DFT results

fluorine-terminated m-HfO2(001) with a bridging F density of 7.6 nm⁻², surface O atom (bonded to 2 Hf, and to C of the adsorbate; 0.1 Å below the adsorbate-free surface's top heavy atom) beside reacted hexafluorobutadiene (split into C4F5 (on Hf and O) and F (on Hf)), coverage 0.95 per nm² by r²SCAN on r²SCAN+rVV10 geometries (remark: one of several forms of this termination; the surface is metastable, as it has a lower form; other products may be lower) → Q_Bader of O (ground state) -1.23 e, Bader charge of O with the core hole (hole charge included) -0.73 e
hydroxylated cubic bixbyite In2O3(111) (3.4 bridging OH/nm²), O atom (in HO2; bonded to H and O, and to In of the surface) of the adsorbed product of the step OH* + H2O2 → OOH* + H2O, coverage 0.56 per nm² by r²SCAN on r²SCAN+rVV10 geometries (remark: the product may have lower forms) → Q_Bader of O (ground state) -0.72 e
bixbyite O3Y2, F-on-O substitution next to a Ge-on-Y substitution (FO–GeY), charge +2, on the Y site with 6 O at 2.25 to 2.33 Å by r²SCAN → O Bader charge (one atom, 1.9 Å from the defect center) -1.38 e, mean Bader charge per atom for 2 O atoms lying 2.0 Å from the defect center -1.40 e, Y Bader charge (one atom, 2.7 Å from the defect center) 2.22 e, mean Bader charge per atom for 2 Y atoms lying 2.8 Å from the defect center 2.22 e, O Bader charge (one atom, 3.2 Å from the defect center) -1.40 e, mean Bader charge per atom for 2 O atoms lying 3.4 Å from the defect center -1.45 e
hydroxylated α-Al2O3(0001) surface with 15.3 bridging OH groups per nm², surface O atom (bonded to H and 2 Al, and to Ni of the adsorbate; donating 2 H bonds to O; 0.1 Å above the adsorbate-free surface's top heavy atom) beside the adsorbed product of the step Ni(CO)4 → Ni(CO)3* + CO, coverage 0.73 per nm² by r²SCAN on r²SCAN+rVV10 geometries (remark: the product may have lower forms) → Q_Bader of O (ground state) -1.47 e, Bader charge of O with the core hole (hole charge included) -0.94 e
α-cristobalite SiO2(101) with 4.9 single silanols per nm², surface O atom (bonded to Si, and to Zn of the adsorbate; 0.4 Å below the adsorbate-free surface's top heavy atom) beside the adsorbed product of the step O-ZnCl* + Sb(SiMe3)3 → O-Zn(Sb(SiMe3)2)* + SiMe3Cl (earlier: ZnCl2 binds at O-H and loses Cl as HCl), coverage 0.61 per nm² by r²SCAN on r²SCAN+rVV10 geometries (remark: the product may have lower forms; less sure, as electrons probably drifted into a level that the hole pulls down) → Bader charge of O with the core hole (hole charge included) -0.85 e
monoclinic O2Zr (P2_1/c), Hf-on-Zr substitution next to an Y-on-Zr substitution (HfZr–YZr), charge -1 by r²SCAN → O Bader charge (one atom, 0.9 Å from the defect center) -1.37 e, O Bader charge (one atom, 2.2 Å from the defect center) -1.31 e, O Bader charge (one atom, 2.4 Å from the defect center) -1.31 e, O Bader charge (one atom, 2.5 Å from the defect center) -1.31 e, O Bader charge (one atom, 2.8 Å from the defect center) -1.36 e, O Bader charge (one atom, 2.9 Å from the defect center) -1.36 e
Pt(111)/a-Al2O3/Pt(111), O atom (bonded to 4 Al at 1.82 to 2.16 Å; 2.8 Å into the amorphous Al2O3 from the electrode's outer plane) in a stack by r²SCAN (remark: one small model of the interface) → topological (Bader) charge of O in the ground state -1.72 e, number of extra electrons on the core-ionised atom in bands within approximately 1 eV of the Fermi level -0.01
bare wurtzite ZnO(10-10), surface O atom (bonded to 2 Zn, and to W of the adsorbate; 0.3 Å above the adsorbate-free surface's top heavy atom) beside the adsorbed product of the step WF6 → WF5* + F*, coverage 0.75 per nm² by r²SCAN on r²SCAN+rVV10 geometries (remark: the product may have lower forms) → Q_Bader of O (ground state) -1.09 e
bare Cu2O(111), surface O atom (bonded to 3 Cu, and to Si of the adsorbate; 0.3 Å above the adsorbate-free surface's top heavy atom) beside reacted Si2Cl6 (split into Cl4Si2 (on Cu and O) and 2 × Cl (on Cu)), coverage 0.81 per nm² by r²SCAN on r²SCAN+rVV10 geometries (remark: another termination may be more stable; the surface is metastable, as it has a lower form; other products may be lower; less sure, as electrons probably drifted into a level that the hole pulls down) → Bader charge of O with the core hole (hole charge included) -0.90 e
A-type La2O3, Si-on-La substitution next to an interstitial H atom (Si_La–H_i), charge 0 by r²SCAN → O Bader charge (one atom, 0.7 Å from the defect center) -1.55 e, La Bader charge (one atom, 2.0 Å from the defect center) 2.07 e, O Bader charge (one atom, 2.5 Å from the defect center) -1.53 e, mean Bader charge per atom for 2 La atoms lying 2.5 Å from the defect center 2.09 e, mean Bader charge per atom for 2 O atoms lying 2.8 Å from the defect center -1.36 e, mean Bader charge per atom for 2 O atoms lying 3.3 Å from the defect center -1.56 e
clean rutile TiO2(110) surface, surface O atom (bonded to 2 Ti, and to Zn of the adsorbate; level with the adsorbate-free surface's top heavy atom; one of 2 alike) beside the adsorbed product of the step ZnEt2 → ZnEt* + Et*, coverage 0.87 per nm² by r²SCAN on r²SCAN+rVV10 geometries (remark: the product may have lower forms) → Q_Bader of O (ground state) -1.13 e, Bader charge of O with the core hole (hole charge included) -0.74 e, range (max − min) of O 1s shifts over like atoms in the initial-state approximation 0.12 eV
cubic AsB (F-43m), O solute atom at an As lattice site, coherent TB on (111),, a rotation twin, charge +1 by r²SCAN (VASP) → Bader charge of O at the site nearest the fault plane -1.6 e, closest oxygen–boron contact at the position nearest the plane of the fault 1.478 Å, distance of the O atom from its nominal position when occupying the site nearest the fault plane 0.57 Å, oxygen Bader net charge away from the fault (bulk-like site) -1.6 e, d_min(O–B) far from the fault 1.473 Å, O off-site displacement (far from the fault plane) 0.56 Å
(000-1) face of SiC (4H polytype) in which every outermost carbon atom carries one hydrogen atom, O atom (in HO2; bonded to H and O) of reacted O2 (turned into HO2 (with H from the slab, on C)), coverage 1.02 per nm² by r²SCAN on r²SCAN+rVV10 geometries (remark: other products may be lower; less sure, as electrons probably drifted into a level that the hole pulls down) → Bader charge of O with the core hole (hole charge included) -0.52 e, extra electrons in the adsorbate's Bader volumes with the core hole relative to the ground state (overestimate of charge transfer) 0.58
amorphous InGaZnO4 with 6.9 OH groups/nm², O atom (in C4H11O3Si; bonded to C and Si; accepting an H bond from O) of the adsorbed product of the step O-Si(OEt)3* + H2O → O-Si(OH)(OEt)2* + EtOH (earlier: Si(OEt)4 binds at O-H and loses OEt as EtOH), coverage 0.86 per nm² by r²SCAN on r²SCAN+rVV10 geometries (remark: one small patch, and a learned potential made the glass; the surface is metastable, as it has a lower form; the product may have lower forms) → Q_Bader of O (ground state) -1.39 e, Bader charge of O with the core hole (hole charge included) -0.79 e, extra electrons in the adsorbate's Bader volumes with the core hole relative to the ground state (overestimate of charge transfer) 0.12
β-Ga2O3 (C2/m), F on O's site next to Zn on Ga's site, charge 0, on the O site with 3 Ga at 1.84 to 1.94 Å and the Ga site with 4 O at 1.84 to 1.87 Å by r²SCAN → O Bader charge (one atom, 3.5 Å from the defect center) -1.30 e, mean Bader charge per atom for 2 O atoms lying 3.7 Å from the defect center -1.31 e
Ru(0001)-p(2×2)-O (θ = 1/4, hcp sites), O atom (bonded to C and Hf, and to Ru of the surface) of intact adsorbed Hf(MeCp)2Me(OMe), coverage 0.57 per nm² by r²SCAN on r²SCAN+rVV10 geometries (remark: at best metastable, as a reacted form is lower) → Q_Bader of O (ground state) -1.16 e, Bader charge of O with the core hole (hole charge included) -0.73 e, extra electrons in the adsorbate's Bader volumes with the core hole relative to the ground state (overestimate of charge transfer) 0.48